Calculated properties

HSE06 run on monoclinic hafnium(IV) oxide (No. 14), pair made of a substitutional C impurity at the O site and a substitutional C impurity at the O site, charge +1, spin 1/2, on the O site with 3 Hf at a mean 2.08 Å and the O site with 3 Hf at a mean 2.08 Å, about C1 symmetry, nucleus: O with 4 Hf at 2.10 to 2.29 Å, 3.63 Å from the atom with the most spin finished: integrated p spin density inside the atomic PAW sphere = 0.007 electrons
HSE06 run on quartz (silicon(IV) oxide) (No. 154), pair made of a H interstitial and a substitutional As impurity at the Si site, charge +1, spin 1/2, about C1 symmetry, nucleus: O with 1 Si at 1.65 Å and 1 As at 1.72 Å, 1.72 Å from the atom with the most spin (remark: this charge is never the stable one) finished: integrated p spin density inside the atomic PAW sphere = 0.033 electrons